## Si2Se, S substituting for Se in a sheet, 1 in 16
SG4 results
ionization potential: 4.62 eV

## rhombohedral AlCoCu2 [R3m]
r2SCAN results
magnetic moment: 0.34 μB/atom

## triclinic C4HgMnN4S4 [P1], neutral nitrogen-site vacancy (V_{N}), calculated in a cell of 28 atoms
HSE06 results
computed widest gap near the Fermi level: 1.745 eV
computed gap between filled and empty levels: 1.745 eV
net spin moment of the cell: 7 μB
largest spin moment on one atom: 4.475 μB

## (010)-oriented monoclinic MoTa3 surface [P2_1/m], 6.9 Å thin film
r2SCAN results
work function: 4.80 eV

## monoclinic AgCuS2SeSn [P2_1]
r2SCAN results
mean distance from Ag to its 4 nearest neighbours: 2.594 Å
mean distance from Cu to its 4 nearest neighbours: 2.330 Å

## monoclinic Se10Sn3Zr2 [C2/m]
PBEsol results
computed widest gap near the Fermi level: 0.386 eV
computed gap between filled and empty levels: 0.386 eV

## cubic CrMnSiV [F-43m]
LDA results
density of states within about 0.4 eV of the Fermi level: 1.079 states/eV per atom
spin polarisation near the Fermi level: -5.86 %
largest spin moment on one atom: 0.295 μB

## monoclinic Cd3SeTe4Zn2 [Cm]
HSE06 results
formation energy: -0.63 eV/atom